Calculated properties

According to WC, In2Al2NAs3 [Pm] (-1.2% uniaxial strain parallel to [100]) has a volume of 21.5 Å3/atom.